First-principles data

Q: What does r²SCAN + transition-state theory with r²SCAN vibrations give for the Si vacancy on the Si-terminated (112) surface of ThSi2-type LaSi2 (non-reconstructed surface, lowest-γ termination) (remark: this method missed its lab check on pure metals' adatoms; this ideal face wouldn't be stable in equilibrium)?
A: The log10 of the defect's own diffusion coefficient in cm²/s at 300 °C (across [-110]) is -12.5, the log10 of the surface mass-transport diffusivity δD in cm³/s at 100 °C (across [-110], stoichiometric crystal) is -39.5, the log10 of the surface mass-transport diffusivity δD in cm³/s at 300 °C (across [-110], stoichiometric crystal) is -28.9 and the log10 of the surface mass-transport diffusivity δD in cm³/s at 400 °C (across [-110], stoichiometric crystal) is -25.9.

Q: What does r²SCAN + transition-state theory with r²SCAN vibrations give for Al on W's site paired with one W vacancy in Al5W (P6322) (remark: this method missed its lab check on diffusion in compounds; its lowest form is Al vacancy plus 2 × Al on W's site; uses lower magnetic states in which it wasn't relaxed)?
A: The log10 of the defect's own diffusion coefficient in cm²/s at 300 °C (in the basal plane) is -41.0.

Q: What does PBEsol + transition-state theory with r²SCAN vibrations give for the silicon adatom on the rhodium/silicon-terminated (100) face of B20-type RhSi (non-reconstructed surface, lowest-γ termination) (remark: the same calculation in r2SCAN missed its lab check on pure metals' adatoms)?
A: The log10 of the defect's own diffusion coefficient in cm²/s at 300 °C (along the slower of two perpendicular surface axes) is -8.5, the log10 of the surface mass-transport diffusivity δD in cm³/s at 100 °C (along the slower of two perpendicular surface axes, stoichiometric crystal) is -35.5, the log10 of the surface mass-transport diffusivity δD in cm³/s at 300 °C (along the slower of two perpendicular surface axes, stoichiometric crystal) is -26.2 and the log10 of the surface mass-transport diffusivity δD in cm³/s at 400 °C (along the slower of two perpendicular surface axes, stoichiometric crystal) is -23.7.

Q: What does PBEsol + transition-state theory with r²SCAN vibrations give for interstitial Ca in Al4Ca (I4/mmm) (remark: the same calculation in r2SCAN missed its lab check on diffusion in compounds; a lower path may exist)?
A: The log10 of the defect's own diffusion coefficient in cm²/s at 300 °C (along c) is -10.6.

Task: estimate the r²SCAN + transition-state theory with r²SCAN vibrations result for Al on Zr's site paired with one Zr vacancy in orthorhombic ZrAl (Cmcm, no. 63) (remark: this method missed its lab check on diffusion in compounds; its lowest form is Al vacancy plus 2 × Al on Zr's site; uses lower magnetic states in which it wasn't relaxed).
Answer: log10 of the defect's own diffusion coefficient in cm²/s at 300 °C (along c) -17.7

Task: estimate the PBEsol + transition-state theory with r²SCAN vibrations result for Al-Re divacancy in Al6Re (Cmcm) (remark: the same calculation in r2SCAN missed its lab check on diffusion in compounds; a lower path may exist; may depend on the cell's size).
Answer: log10 of the defect's own diffusion coefficient in cm²/s at 300 °C (along c) -25.8

Task: estimate the PBEsol + transition-state theory with r²SCAN vibrations result for Ni on Si's site paired with one Si vacancy in NiSi (Pnma) (remark: the same calculation in r2SCAN missed its lab check on diffusion in compounds; its lowest form is Ni vacancy plus 2 × Ni on Si's site).
Answer: log10 of the defect's own diffusion coefficient in cm²/s at 300 °C (along b) -10.4

Task: estimate the PBEsol + transition-state theory with r²SCAN vibrations result for an adsorbed Si atom on Lu-terminated LuSi(010) (CrB type) (non-reconstructed surface, lowest-γ termination) (remark: the same calculation in r2SCAN missed its lab check on pure metals' adatoms; this ideal face wouldn't be stable in equilibrium).
Answer: log10 of the defect's own diffusion coefficient in cm²/s at 300 °C (along [001]) -12.1

Q: What does RPBE + transition-state theory with r²SCAN vibrations give for the Ca adatom on the Si-terminated (0001) surface of R-3m CaSi2 (non-reconstructed surface, lowest-γ termination) (remark: the same calculation in r2SCAN missed its lab check on pure metals' adatoms; this ideal face wouldn't be stable in equilibrium)?
A: The log10 of the defect's own diffusion coefficient in cm²/s at 300 °C is -5.7.

Q: What does PBEsol + transition-state theory with r²SCAN vibrations give for Ta on Al's site paired with one Al vacancy in tetragonal Al3Ta (I4/mmm, no. 139) (D0_22 structure) (remark: the same calculation in r2SCAN missed its lab check on diffusion in compounds)?
A: The log10 of the defect's own diffusion coefficient in cm²/s at 300 °C (in the basal plane) is -14.7.

Q: What does RPBE + transition-state theory with r²SCAN vibrations give for the Hf adatom on the Al-terminated (112) surface of tetragonal Al3Hf (Strukturbericht D0_22) (lowest-energy displacement pattern found for the top atoms in the termination's own unit cell) (remark: the same calculation in r2SCAN missed its lab check on pure metals' adatoms; its lowest form is Hf on Al's site plus Al adatom; a lower path may exist; no saddle was resolved above the path's highest minimum; the saddle point is unconfirmed; uses lower magnetic states in which it wasn't relaxed)?
A: The log10 of the defect's own diffusion coefficient in cm²/s at 300 °C (along [11-1]) is -16.3, the log10 of the surface mass-transport diffusivity δD in cm³/s at 100 °C (along [11-1], stoichiometric crystal) is -51.2, the log10 of the surface mass-transport diffusivity δD in cm³/s at 300 °C (along [11-1], stoichiometric crystal) is -36.5 and the log10 of the surface mass-transport diffusivity δD in cm³/s at 400 °C (along [11-1], stoichiometric crystal) is -32.5.

Q: What does RPBE + transition-state theory with r²SCAN vibrations give for a palladium vacancy in cubic PdAl (P213, no. 198) (remark: the same calculation in r2SCAN missed its lab check on diffusion in compounds)?
A: The log10 of the defect's own diffusion coefficient in cm²/s at 300 °C is -16.3.

Task: estimate the r²SCAN + transition-state theory with r²SCAN vibrations result for an aluminum interstitial in cubic AuAl2 (Fm-3m, no. 225) (remark: this method missed its lab check on diffusion in compounds).
Answer: log10 of the defect's own diffusion coefficient in cm²/s at 300 °C -12.1

Q: What does RPBE + transition-state theory with r²SCAN vibrations give for the Zr vacancy on Si-terminated CrB-type ZrSi(010) (ideal cut, lowest-energy termination) (remark: the same calculation in r2SCAN missed its lab check on pure metals' adatoms)?
A: The log10 of the defect's own diffusion coefficient in cm²/s at 300 °C (along [001]) is -23.7, the log10 of the surface mass-transport diffusivity δD in cm³/s at 100 °C (along [001], stoichiometric crystal) is -68.6, the log10 of the surface mass-transport diffusivity δD in cm³/s at 300 °C (along [001], stoichiometric crystal) is -47.3 and the log10 of the surface mass-transport diffusivity δD in cm³/s at 400 °C (along [001], stoichiometric crystal) is -41.5.

Q: What does RPBE + transition-state theory with r²SCAN vibrations give for a titanium vacancy in hexagonal Ti5Si3 (P63/mcm, no. 193) (remark: the same calculation in r2SCAN missed its lab check on diffusion in compounds)?
A: The log10 of the defect's own diffusion coefficient in cm²/s at 300 °C (along c) is -14.7.

Q: What does PBEsol + transition-state theory with r²SCAN vibrations give for a vanadium vacancy in hexagonal VSi2 (P6222, no. 180) (remark: the same calculation in r2SCAN missed its lab check on diffusion in compounds; a lower path may exist)?
A: The log10 of the defect's own diffusion coefficient in cm²/s at 300 °C (in the basal plane) is -42.9.

Task: estimate the PBEsol + transition-state theory with r²SCAN vibrations result for interstitial Nb in NbSi2 (P6222) (remark: the same calculation in r2SCAN missed its lab check on diffusion in compounds).
Answer: log10 of the defect's own diffusion coefficient in cm²/s at 300 °C (along c) -9.4

Q: What does r²SCAN + transition-state theory with r²SCAN vibrations give for the Zr adatom on Al-terminated D023 Al3Zr(001) (non-reconstructed surface, lowest-γ termination) (remark: this method missed its lab check on pure metals' adatoms; its lowest form is Zr on Al's site plus Al adatom; uses lower magnetic states in which it wasn't relaxed; this ideal face wouldn't be stable in equilibrium)?
A: The log10 of the defect's own diffusion coefficient in cm²/s at 300 °C is -20.7, the log10 of the surface mass-transport diffusivity δD in cm³/s at 100 °C (stoichiometric crystal) is -50.5, the log10 of the surface mass-transport diffusivity δD in cm³/s at 300 °C (stoichiometric crystal) is -36.4 and the log10 of the surface mass-transport diffusivity δD in cm³/s at 400 °C (stoichiometric crystal) is -32.5.

Q: What does r²SCAN + transition-state theory with r²SCAN vibrations give for interstitial Rh in Rh2Si (Pnma) (remark: this method missed its lab check on diffusion in compounds)?
A: The log10 of the defect's own diffusion coefficient in cm²/s at 300 °C (along b) is -5.5.

Q: What does r²SCAN + transition-state theory with r²SCAN vibrations give for the Si adatom on Y-terminated CrB-type YSi(010) (ideal cut, lowest-energy termination) (remark: this method missed its lab check on pure metals' adatoms; this ideal face wouldn't be stable in equilibrium)?
A: The log10 of the defect's own diffusion coefficient in cm²/s at 300 °C (along [001]) is -15.1.

Task: estimate the r²SCAN + transition-state theory with r²SCAN vibrations result for an adatom of silicon on the Fe2P-type Pd2Si(10-10) surface terminated by both Pd and Si atoms (non-reconstructed surface, lowest-γ termination) (remark: this method missed its lab check on pure metals' adatoms; the vibrations may not be converged with the k-points; the crystal distorts easily, so it may depend on the cell; may be far off, as the crystal is nearly unstable).
Answer: log10 of the defect's own diffusion coefficient in cm²/s at 300 °C (across [001]) -8.7, log10 of the surface mass-transport diffusivity δD in cm³/s at 100 °C (across [001], stoichiometric crystal) -31.2, log10 of the surface mass-transport diffusivity δD in cm³/s at 300 °C (across [001], stoichiometric crystal) -23.8 and log10 of the surface mass-transport diffusivity δD in cm³/s at 400 °C (across [001], stoichiometric crystal) -21.8

Task: estimate the PBEsol + transition-state theory with r²SCAN vibrations result for Lu on Al's site paired with one Al vacancy in cubic Al3Lu (Pm-3m, no. 221) (remark: the same calculation in r2SCAN missed its lab check on diffusion in compounds).
Answer: log10 of the defect's own diffusion coefficient in cm²/s at 300 °C -11.6

Task: estimate the PBEsol + transition-state theory with r²SCAN vibrations result for an aluminum vacancy in hexagonal Al3Y (P63/mmc, no. 194) (remark: the same calculation in r2SCAN missed its lab check on diffusion in compounds).
Answer: log10 of the defect's own diffusion coefficient in cm²/s at 300 °C (in the basal plane) -16.9

Q: What does PBEsol + transition-state theory with r²SCAN vibrations give for a silicon interstitial in tetragonal Zr2Si (I4/mcm, no. 140) (remark: the same calculation in r2SCAN missed its lab check on diffusion in compounds; a lower path may exist)?
A: The log10 of the defect's own diffusion coefficient in cm²/s at 300 °C (in the basal plane) is -14.0.

Q: What does r²SCAN + transition-state theory with r²SCAN vibrations give for a single vacancy at the (110) surface of face-centered cubic aluminum (unreconstructed) (remark: this method missed its lab check on pure metals' adatoms; this ideal face wouldn't be stable in equilibrium)?
A: The log10 of the defect's own diffusion coefficient in cm²/s at 300 °C (along [-110]) is -6.5.

Q: What does r²SCAN + transition-state theory with r²SCAN vibrations give for a titanium vacancy in orthorhombic TiSi (Pnma, no. 62) (remark: this method missed its lab check on diffusion in compounds)?
A: The log10 of the defect's own diffusion coefficient in cm²/s at 300 °C (along c) is -31.5.

Task: estimate the r²SCAN + transition-state theory with r²SCAN vibrations result for the Co vacancy on Si-terminated fluorite CoSi2(311) (non-reconstructed surface, lowest-γ termination) (remark: this method missed its lab check on pure metals' adatoms; the vibrations may not be converged with the k-points; a lower path may exist; a lower form of the defect may exist; may depend on the cell's size; this ideal face wouldn't be stable in equilibrium).
Answer: log10 of the defect's own diffusion coefficient in cm²/s at 300 °C (along [0-11]) -12.5

Q: What does r²SCAN + transition-state theory with r²SCAN vibrations give for Mo vacancy in Al8Mo3 (C2/m) (cell with β = 101°) (remark: this method missed its lab check on diffusion in compounds; a lower path may exist; uses lower magnetic states in which it wasn't relaxed)?
A: The log10 of the defect's own diffusion coefficient in cm²/s at 300 °C (along b) is -33.7.

Task: estimate the r²SCAN + transition-state theory with r²SCAN vibrations result for a vacant Al site at the Ca-terminated (311) surface of C15-phase Al2Ca (non-reconstructed surface, lowest-γ termination) (remark: this method missed its lab check on pure metals' adatoms; a lower path may exist; this ideal face wouldn't be stable in equilibrium).
Answer: log10 of the defect's own diffusion coefficient in cm²/s at 300 °C (across [0-11]) -16.0, log10 of the surface mass-transport diffusivity δD in cm³/s at 100 °C (across [0-11], stoichiometric crystal) -35.5, log10 of the surface mass-transport diffusivity δD in cm³/s at 300 °C (across [0-11], stoichiometric crystal) -26.0 and log10 of the surface mass-transport diffusivity δD in cm³/s at 400 °C (across [0-11], stoichiometric crystal) -23.4

Q: What does PBEsol + transition-state theory with r²SCAN vibrations give for Ti_ads on Si-terminated C49-TiSi2(021) (unreconstructed) (remark: the same calculation in r2SCAN missed its lab check on pure metals' adatoms; a lower path may exist; uses lower magnetic states in which it wasn't relaxed; another, rearranged cut of this plane is lower; this ideal face wouldn't be stable in equilibrium)?
A: The log10 of the defect's own diffusion coefficient in cm²/s at 300 °C (across [100]) is -17.5, the log10 of the surface mass-transport diffusivity δD in cm³/s at 100 °C (across [100], stoichiometric crystal) is -52.0, the log10 of the surface mass-transport diffusivity δD in cm³/s at 300 °C (across [100], stoichiometric crystal) is -36.9 and the log10 of the surface mass-transport diffusivity δD in cm³/s at 400 °C (across [100], stoichiometric crystal) is -32.8.

Task: estimate the PBEsol + transition-state theory with r²SCAN vibrations result for Al-Ti divacancy in orthorhombic Al2Ti (Cmmm, no. 65) (in the setting with a < b) (remark: the same calculation in r2SCAN missed its lab check on diffusion in compounds; a lower path may exist).
Answer: log10 of the defect's own diffusion coefficient in cm²/s at 300 °C (along b) -14.9

Task: estimate the r²SCAN + transition-state theory with r²SCAN vibrations result for interstitial Si in Ru2Si (Pnma) (remark: this method missed its lab check on diffusion in compounds; a lower path may exist).
Answer: log10 of the defect's own diffusion coefficient in cm²/s at 300 °C (along a) -10.7